[vdW-DF-cx] Al10InZn (space group C2/m, No. 12) (remark: doubtful: it includes the strain energy of another functional's geometry): mixing enthalpy with respect to Cmmm ZnAl5 and Cmmm InAl5 = 10.46 meV atom⁻¹